With r²SCAN, we obtain for vacancy-mediated W diffusion in rhodium aluminide (RhAl) (Pm3̄m) (substitutional on the Rh site, paired with a Rh vacancy, chemical potentials limited by the elemental phases or spontaneous vacancy formation, competing compounds neglected) (remark: this method missed its lab check; diffusion in real samples may be far faster) an activation energy of diffusion with equilibrium vacancies (Rh-rich) of 5.57 eV and an activation energy of diffusion with equilibrium vacancies (Al-rich) of 3.79 eV. With PBEsol on r2SCAN geometries, we obtain for Ga migration by the vacancy mechanism in NbN (P-6m2) (on N's site, paired with a vacancy of N, rich limits set by the pure elements or spontaneous vacancies, ignoring other compounds) (remark: the same calculation in r2SCAN missed its lab check; diffusion in real samples may be far faster) an activation energy of diffusion with equilibrium vacancies (Nb-rich) of 4.62 eV and an activation energy of diffusion with equilibrium vacancies (N-rich) of 7.28 eV. Calculations on Be migration by the vacancy mechanism in TiN (Fm-3m) (on N's site, paired with a vacancy of N, rich limits set by the pure elements or spontaneous vacancies, ignoring other compounds) with optB86b-vdW on r2SCAN geometries (remark: the same calculation in r2SCAN missed its lab check; diffusion in real samples may be far faster) yield an activation energy of diffusion with equilibrium vacancies (Ti-rich) of 2.20 eV and an activation energy of diffusion with equilibrium vacancies (N-rich) of 4.72 eV. Calculations on vacancy-mediated Zr diffusion in hafnium diboride (HfB₂) (P6/mmm) (substitutional on the Hf site, paired with a Hf vacancy, chemical potentials limited by the elemental phases or spontaneous vacancy formation, competing compounds neglected) with r²SCAN (remark: this method missed its lab check; may not be converged with the cell's size; diffusion in real samples may be far faster) yield an activation energy of diffusion with equilibrium vacancies (Hf-rich) of 11.28 eV and an activation energy of diffusion with equilibrium vacancies (B-rich) of 8.07 eV. With optB86b-vdW on r2SCAN geometries, we obtain for vacancy-mediated Ni diffusion in AlSc (Pm3̄m) (substitutional on the Sc site, paired with a Sc vacancy, chemical potentials limited by the elemental phases or spontaneous vacancy formation, competing compounds neglected) (remark: the same calculation in r2SCAN missed its lab check; the whole cell distorts, so it may depend on the cell's size; may not be converged with the cell's size; an upper bound; diffusion in real samples may be far faster) an activation energy of diffusion with equilibrium vacancies (Sc-rich) of 2.76 eV and an activation energy of diffusion with equilibrium vacancies (Al-rich) of 1.81 eV. With optB86b-vdW on r2SCAN geometries, we obtain for vacancy-mediated Pd diffusion in AlMo₃ (Pm3̄n) (substitutional on the Mo site, paired with a Mo vacancy, chemical potentials limited by the elemental phases or spontaneous vacancy formation, competing compounds neglected) (remark: the same calculation in r2SCAN missed its lab check; an upper bound; diffusion in real samples may be far faster) an activation energy of diffusion with equilibrium vacancies (Mo-rich) of 5.51 eV and an activation energy of diffusion with equilibrium vacancies (Al-rich) of 5.21 eV. Calculations on vacancy-mediated In diffusion in hafnium nitride (HfN) (Fm3̄m) (substitutional on the N site, paired with a N vacancy, chemical potentials limited by the elemental phases or spontaneous vacancy formation, competing compounds neglected) with r²SCAN (remark: this method missed its lab check; diffusion in real samples may be far faster) yield an activation energy of diffusion with equilibrium vacancies (Hf-rich) of 2.80 eV and an activation energy of diffusion with equilibrium vacancies (N-rich) of 3.69 eV. With PBEsol on r2SCAN geometries, we obtain for vacancy-mediated Ir diffusion in zirconium (Zr) (P6₃/mmc) (substituting for Zr, as a complex with a vacant Zr site) (remark: the same calculation in r2SCAN missed its lab check on differences between solutes) an activation energy of diffusion with equilibrium vacancies of 2.94 eV and an activation energy of diffusion at a fixed vacancy concentration of 0.77 eV.